Calculated properties

hcp Sc [P63/mmc], (0001) surface, 5.1 Å film by PET-OMAD-S (machine-learned potential) => surface energy 1.09 J m-2